First-principles data

At the vdW-DF2 level, strontium magnesium oxide (Sr3MgO) (No. 221) shows a DOS within ~0.2 eV of E_F of 0.749 states/eV per atom.